DFT results

Q: What does r²SCAN give for tetragonal Hf2Ga5 (space group P4/mbm)?
A: The plasma frequency is 3.14 eV, the rms Fermi velocity is 3.20 ×10⁵ m/s, the resistivity times mean free path is 19.2 ×10⁻¹⁶ Ω m², the lowest plasma frequency is 2.56 eV, the highest plasma frequency is 4.05 eV and the resistivity times mean free path along best axis is 12.9 ×10⁻¹⁶ Ω m².

Task: estimate the r²SCAN result for Ti3PtC2 (space group P63/mmc).
Answer: plasma frequency 3.93 eV, rms Fermi velocity 3.54 ×10⁵ m/s, resistivity times mean free path 12.1 ×10⁻¹⁶ Ω m², lowest plasma frequency 3.35 eV, highest plasma frequency 4.19 eV and resistivity times mean free path along best axis 10.8 ×10⁻¹⁶ Ω m²

Q: What does r²SCAN give for TaNbMo (space group Fmm2)?
A: The plasma frequency is 7.55 eV, the rms Fermi velocity is 6.63 ×10⁵ m/s, the resistivity times mean free path is 6.17 ×10⁻¹⁶ Ω m², the lowest plasma frequency is 7.04 eV, the highest plasma frequency is 8.35 eV and the resistivity times mean free path along best axis is 5.03 ×10⁻¹⁶ Ω m².

Q: What does r²SCAN give for hexagonal Yb2Co12P7 (space group P-6)?
A: The plasma frequency is 1.34 eV, the rms Fermi velocity is 1.39 ×10⁵ m/s, the resistivity times mean free path is 44.2 ×10⁻¹⁶ Ω m², the lowest plasma frequency is 0.99 eV, the highest plasma frequency is 1.85 eV and the resistivity times mean free path along best axis is 24.7 ×10⁻¹⁶ Ω m².

Q: What does r²SCAN give for tetragonal La3Ga4Cl (space group I4/mcm)?
A: The plasma frequency is 2.61 eV, the rms Fermi velocity is 4.54 ×10⁵ m/s, the resistivity times mean free path is 34.4 ×10⁻¹⁶ Ω m², the lowest plasma frequency is 2.48 eV, the highest plasma frequency is 2.86 eV and the resistivity times mean free path along best axis is 28.5 ×10⁻¹⁶ Ω m².

Q: What does r²SCAN+rVV10 give for Yb2GeSe4 (space group P21/m)?
A: The plasma frequency is 0.84 eV, the rms Fermi velocity is 1.07 ×10⁵ m/s, the resistivity times mean free path is 136 ×10⁻¹⁶ Ω m², the lowest plasma frequency is 0.42 eV, the highest plasma frequency is 1.24 eV and the resistivity times mean free path along best axis is 73.0 ×10⁻¹⁶ Ω m².

Task: estimate the r²SCAN result for orthorhombic Zr3Cu (space group Imm2).
Answer: plasma frequency 3.37 eV, rms Fermi velocity 3.25 ×10⁵ m/s, resistivity times mean free path 14.9 ×10⁻¹⁶ Ω m², lowest plasma frequency 2.77 eV, highest plasma frequency 3.81 eV and resistivity times mean free path along best axis 12.4 ×10⁻¹⁶ Ω m²

Q: What does r²SCAN give for monoclinic Ba2Pd6PtSb (space group C2/m)?
A: The plasma frequency is 2.67 eV, the rms Fermi velocity is 3.95 ×10⁵ m/s, the resistivity times mean free path is 28.8 ×10⁻¹⁶ Ω m², the lowest plasma frequency is 2.46 eV, the highest plasma frequency is 2.83 eV and the resistivity times mean free path along best axis is 25.7 ×10⁻¹⁶ Ω m².

Q: What does r²SCAN+rVV10 give for monoclinic Sr2AuP2 (space group C2/m)?
A: The plasma frequency is 0.81 eV, the rms Fermi velocity is 3.91 ×10⁵ m/s, the resistivity times mean free path is 339 ×10⁻¹⁶ Ω m², the lowest plasma frequency is 0.42 eV, the highest plasma frequency is 1.09 eV and the resistivity times mean free path along best axis is 220 ×10⁻¹⁶ Ω m².

Task: estimate the r²SCAN result for tetragonal YMnAl5 (space group P4/mmm).
Answer: plasma frequency 3.54 eV, rms Fermi velocity 4.55 ×10⁵ m/s, resistivity times mean free path 19.1 ×10⁻¹⁶ Ω m², lowest plasma frequency 3.38 eV, highest plasma frequency 3.83 eV and resistivity times mean free path along best axis 16.0 ×10⁻¹⁶ Ω m²

Q: What does r²SCAN give for triclinic Ag3SeS (space group P-1)?
A: The plasma frequency is 4.42 eV, the rms Fermi velocity is 8.82 ×10⁵ m/s, the resistivity times mean free path is 22.2 ×10⁻¹⁶ Ω m², the lowest plasma frequency is 0.62 eV, the highest plasma frequency is 5.45 eV and the resistivity times mean free path along best axis is 14.7 ×10⁻¹⁶ Ω m².

Task: estimate the r²SCAN result for hexagonal MgHf2Zn6 (space group P6/mmm).
Answer: plasma frequency 4.08 eV, rms Fermi velocity 5.73 ×10⁵ m/s, resistivity times mean free path 18.4 ×10⁻¹⁶ Ω m², lowest plasma frequency 3.41 eV, highest plasma frequency 5.15 eV and resistivity times mean free path along best axis 11.1 ×10⁻¹⁶ Ω m²

Task: estimate the r²SCAN result for orthorhombic La4CuGe3 (space group Pmm2).
Answer: plasma frequency 1.84 eV, rms Fermi velocity 2.58 ×10⁵ m/s, resistivity times mean free path 39.7 ×10⁻¹⁶ Ω m², lowest plasma frequency 1.20 eV, highest plasma frequency 2.51 eV and resistivity times mean free path along best axis 22.4 ×10⁻¹⁶ Ω m²

Q: What does r²SCAN give for cubic Ca6Mg2Ir (space group Fm-3m)?
A: The plasma frequency is 3.38 eV, the rms Fermi velocity is 5.28 ×10⁵ m/s and the resistivity times mean free path is 23.9 ×10⁻¹⁶ Ω m².

Task: estimate the r²SCAN result for monoclinic Rh2InAs (space group P21/c).
Answer: plasma frequency 3.34 eV, rms Fermi velocity 4.12 ×10⁵ m/s, resistivity times mean free path 20.0 ×10⁻¹⁶ Ω m², lowest plasma frequency 2.25 eV, highest plasma frequency 4.44 eV and resistivity times mean free path along best axis 12.0 ×10⁻¹⁶ Ω m²

Q: What does r²SCAN give for xifengite (Fe5Si3)?
A: The plasma frequency is 1.61 eV, the rms Fermi velocity is 1.46 ×10⁵ m/s, the resistivity times mean free path is 30.4 ×10⁻¹⁶ Ω m², the lowest plasma frequency is 1.33 eV, the highest plasma frequency is 2.07 eV and the resistivity times mean free path along best axis is 20.1 ×10⁻¹⁶ Ω m².

Q: What does r²SCAN give for tetragonal TiPdCd (space group P4/nmm)?
A: The plasma frequency is 4.86 eV, the rms Fermi velocity is 5.14 ×10⁵ m/s, the resistivity times mean free path is 12.1 ×10⁻¹⁶ Ω m², the lowest plasma frequency is 2.76 eV, the highest plasma frequency is 5.62 eV and the resistivity times mean free path along best axis is 9.16 ×10⁻¹⁶ Ω m².

Q: What does r²SCAN give for rhombohedral YMg3Rh8 (space group R3m)?
A: The plasma frequency is 4.69 eV, the rms Fermi velocity is 4.26 ×10⁵ m/s, the resistivity times mean free path is 10.2 ×10⁻¹⁶ Ω m², the lowest plasma frequency is 4.48 eV, the highest plasma frequency is 4.80 eV and the resistivity times mean free path along best axis is 9.87 ×10⁻¹⁶ Ω m².

Q: What does r²SCAN give for hexagonal CaPd2Sn (space group P63/mmc)?
A: The plasma frequency is 6.13 eV, the rms Fermi velocity is 7.59 ×10⁵ m/s, the resistivity times mean free path is 10.5 ×10⁻¹⁶ Ω m², the lowest plasma frequency is 4.83 eV, the highest plasma frequency is 6.69 eV and the resistivity times mean free path along best axis is 9.04 ×10⁻¹⁶ Ω m².

Q: What does r²SCAN give for tetragonal Ba2CuSbO6 (space group I4/mmm)?
A: The plasma frequency is 0.33 eV, the rms Fermi velocity is 1.09 ×10⁵ m/s, the resistivity times mean free path is 521 ×10⁻¹⁶ Ω m², the lowest plasma frequency is 0.32 eV, the highest plasma frequency is 0.34 eV and the resistivity times mean free path along best axis is 490 ×10⁻¹⁶ Ω m².

Task: estimate the r²SCAN result for tetragonal HfTiMoRh (space group P4mm).
Answer: plasma frequency 4.45 eV, rms Fermi velocity 3.99 ×10⁵ m/s, resistivity times mean free path 11.1 ×10⁻¹⁶ Ω m², lowest plasma frequency 4.07 eV, highest plasma frequency 4.63 eV and resistivity times mean free path along best axis 10.1 ×10⁻¹⁶ Ω m²

Task: estimate the r²SCAN result for cubic TiCu2Au (space group F-43m).
Answer: plasma frequency 4.34 eV, rms Fermi velocity 3.56 ×10⁵ m/s and resistivity times mean free path 10.1 ×10⁻¹⁶ Ω m²

Task: estimate the r²SCAN result for orthorhombic Ni6Pt5Cu (space group Immm).
Answer: plasma frequency 5.09 eV, rms Fermi velocity 3.35 ×10⁵ m/s, resistivity times mean free path 8.77 ×10⁻¹⁶ Ω m², lowest plasma frequency 4.80 eV, highest plasma frequency 5.40 eV and resistivity times mean free path along best axis 8.01 ×10⁻¹⁶ Ω m²

Q: What does r²SCAN give for InGa2SnS6 (space group C2/c)?
A: The plasma frequency is 1.24 eV, the rms Fermi velocity is 2.48 ×10⁵ m/s, the resistivity times mean free path is 84.6 ×10⁻¹⁶ Ω m², the lowest plasma frequency is 0.58 eV, the highest plasma frequency is 1.83 eV and the resistivity times mean free path along best axis is 40.4 ×10⁻¹⁶ Ω m².

Q: What does r²SCAN give for tetragonal Zr2RhZn (space group P4/mmm)?
A: The plasma frequency is 4.74 eV, the rms Fermi velocity is 4.74 ×10⁵ m/s, the resistivity times mean free path is 11.0 ×10⁻¹⁶ Ω m², the lowest plasma frequency is 4.44 eV, the highest plasma frequency is 5.30 eV and the resistivity times mean free path along best axis is 8.84 ×10⁻¹⁶ Ω m².

Task: estimate the r²SCAN result for tetragonal TiNb5Sn2 (space group P-4m2).
Answer: plasma frequency 2.66 eV, rms Fermi velocity 1.98 ×10⁵ m/s, resistivity times mean free path 15.3 ×10⁻¹⁶ Ω m², lowest plasma frequency 2.43 eV, highest plasma frequency 3.07 eV and resistivity times mean free path along best axis 12.2 ×10⁻¹⁶ Ω m²

Task: estimate the r²SCAN result for monoclinic IrPt3B2 (space group C2/m).
Answer: plasma frequency 5.29 eV, rms Fermi velocity 6.58 ×10⁵ m/s, resistivity times mean free path 12.6 ×10⁻¹⁶ Ω m², lowest plasma frequency 4.77 eV, highest plasma frequency 5.84 eV and resistivity times mean free path along best axis 10.7 ×10⁻¹⁶ Ω m²

Task: estimate the r²SCAN result for WCrB2 (space group I41md).
Answer: plasma frequency 2.43 eV, rms Fermi velocity 2.16 ×10⁵ m/s, resistivity times mean free path 19.4 ×10⁻¹⁶ Ω m², lowest plasma frequency 2.38 eV, highest plasma frequency 2.53 eV and resistivity times mean free path along best axis 19.0 ×10⁻¹⁶ Ω m²

Q: What does r²SCAN give for tetragonal YNiIr2B (space group P4/mmm)?
A: The plasma frequency is 2.25 eV, the rms Fermi velocity is 4.01 ×10⁵ m/s, the resistivity times mean free path is 46.5 ×10⁻¹⁶ Ω m², the lowest plasma frequency is 2.13 eV, the highest plasma frequency is 2.30 eV and the resistivity times mean free path along best axis is 37.7 ×10⁻¹⁶ Ω m².

Task: estimate the r²SCAN result for tetragonal Zr5Zn4Ga (space group P4/mmm).
Answer: plasma frequency 2.89 eV, rms Fermi velocity 3.47 ×10⁵ m/s, resistivity times mean free path 21.9 ×10⁻¹⁶ Ω m², lowest plasma frequency 2.23 eV, highest plasma frequency 3.16 eV and resistivity times mean free path along best axis 18.6 ×10⁻¹⁶ Ω m²

Task: estimate the r²SCAN result for trigonal Ni7IrPt4 (space group P-3m1).
Answer: plasma frequency 5.46 eV, rms Fermi velocity 4.53 ×10⁵ m/s, resistivity times mean free path 8.26 ×10⁻¹⁶ Ω m², lowest plasma frequency 2.09 eV, highest plasma frequency 6.53 eV and resistivity times mean free path along best axis 5.84 ×10⁻¹⁶ Ω m²

Task: estimate the r²SCAN result for orthorhombic TaNbFe (space group Ima2).
Answer: plasma frequency 2.77 eV, rms Fermi velocity 2.43 ×10⁵ m/s, resistivity times mean free path 17.0 ×10⁻¹⁶ Ω m², lowest plasma frequency 2.74 eV, highest plasma frequency 2.83 eV and resistivity times mean free path along best axis 16.6 ×10⁻¹⁶ Ω m²